DFT results

Compound	Symmetry	Method	Result
BaCa2WN4	Pmn21	r²SCAN	average Bader volume of Ba 27.1 Å^3; average Bader volume of Ca 13.7 Å^3; average Bader volume of W 13.1 Å^3; average Bader volume of N 19.9 Å^3
La$_{2}$PdO$_{4}$	P4/ncc	r²SCAN	average Bader volume of La 19.4 Å^3; average Bader volume of Pd 16.7 Å^3; average Bader volume of O 14.3 Å^3
Ir$_{2}$CrGa	I4/mmm	r²SCAN	average Bader volume of Ir 17.8 Å^3; average Bader volume of Cr 9.1 Å^3; average Bader volume of Ga 10.2 Å^3
Cs$_{3}$Np$_{3}$ZrS$_{8}$	R$\bar{3}$m	r2SCAN+rVV10	average Bader volume of Cs 36.5 Å^3; average Bader volume of Np 21.2 Å^3; average Bader volume of Zr 13.0 Å^3; average Bader volume of S 32.0 Å^3
EuFeOSe	P4/nmm	r²SCAN	average Bader volume of Eu 17.0 Å^3; average Bader volume of Fe 13.6 Å^3; average Bader volume of O 13.0 Å^3; average Bader volume of Se 27.6 Å^3
Sr$_{3}$Ag$_{2}$In$_{4}$	C2/m	r²SCAN	average Bader volume of Sr 20.7 Å^3; average Bader volume of Ag 31.0 Å^3; average Bader volume of In 33.2 Å^3
Ca$_{2}$AuSb	Fm$\bar{3}$m	r2SCAN+rVV10	average Bader volume of Ca 14.3 Å^3; average Bader volume of Au 33.9 Å^3; average Bader volume of Sb 40.8 Å^3
Rb$_{2}$WF$_{8}$	Imm2	r²SCAN	average Bader volume of Rb 25.9 Å^3; average Bader volume of W 7.7 Å^3; average Bader volume of F 14.4 Å^3
C$_{12}$H$_{10}$BiBr$_{3}$N$_{2}$	P$\bar{1}$	r2SCAN+rVV10	average Bader volume of N 14.5 Å^3; average Bader volume of H 6.2 Å^3; average Bader volume of C 10.8 Å^3; average Bader volume of Bi 21.7 Å^3; average Bader volume of Br 39.0 Å^3
C$_{12}$H$_{23}$N$_{2}$P	Cmc2$_{1}$	r2SCAN+rVV10	average Bader volume of C 9.5 Å^3; average Bader volume of H 6.7 Å^3; average Bader volume of P 16.6 Å^3; average Bader volume of N 17.7 Å^3
Rb2FeCrF6	I4/mmm	r2SCAN+U	average Bader volume of Rb 23.1 Å^3; average Bader volume of Fe 9.5 Å^3; average Bader volume of Cr 10.5 Å^3; average Bader volume of F 14.1 Å^3
VCr2	Cmcm	r²SCAN	average Bader volume of V 11.6 Å^3; average Bader volume of Cr 13.4 Å^3
Zr$_{2}$PdSi$_{2}$	C2/m	r²SCAN	average Bader volume of Zr 15.1 Å^3; average Bader volume of Pd 18.9 Å^3; average Bader volume of Si 18.2 Å^3
La3NiAl3Sn2	P-62m	r²SCAN	average Bader volume of La 23.7 Å^3; average Bader volume of Ni 21.5 Å^3; average Bader volume of Al 19.9 Å^3; average Bader volume of Sn 34.5 Å^3
MnFe2Ir	P4/mmm	r²SCAN	average Bader volume of Mn 10.2 Å^3; average Bader volume of Fe 11.1 Å^3; average Bader volume of Ir 18.9 Å^3
La$_{5}$Ag$_{2}$Sn	I4/mcm	r²SCAN	average Bader volume of La 28.6 Å^3; average Bader volume of Ag 32.2 Å^3; average Bader volume of Sn 43.3 Å^3
AgZn4Ga5	C2/m	r²SCAN	average Bader volume of Ag 17.8 Å^3; average Bader volume of Zn 15.0 Å^3; average Bader volume of Ga 17.9 Å^3
ordered FeAs$_{1.5}$P$_{0.5}$	Pm	r²SCAN	average Bader volume of Fe 10.4 Å^3; average Bader volume of As 16.7 Å^3; average Bader volume of P 15.6 Å^3
K$_{7}$Nb(SO$_{4}$)$_{6}$	R$\bar{3}$	r²SCAN	average Bader volume of K 20.5 Å^3; average Bader volume of Nb 9.0 Å^3; average Bader volume of S 3.7 Å^3; average Bader volume of O 17.7 Å^3
RhTe$_{2}$ (rhodium ditelluride)	C2/m	r²SCAN	average Bader volume of Rh 18.1 Å^3; average Bader volume of Te 27.1 Å^3
Li$_{2}$GaAlS$_{4}$	I$\bar{4}$	r²SCAN	average Bader volume of Li 3.7 Å^3; average Bader volume of Ga 12.5 Å^3; average Bader volume of Al 5.2 Å^3; average Bader volume of S 33.5 Å^3
RbAuI3	C2/m	r2SCAN+rVV10	average Bader volume of Rb 31.1 Å^3; average Bader volume of Au 24.1 Å^3; average Bader volume of I 47.0 Å^3
NaSn$_{2}$Cl$_{5}$	Pnnm	r2SCAN+rVV10	average Bader volume of Na 9.4 Å^3; average Bader volume of Sn 23.9 Å^3; average Bader volume of Cl 30.3 Å^3
TaNb(PO$_{4}$)$_{3}$	R3c	r²SCAN	average Bader volume of Ta 9.0 Å^3; average Bader volume of Nb 10.3 Å^3; average Bader volume of P 2.8 Å^3; average Bader volume of O 16.5 Å^3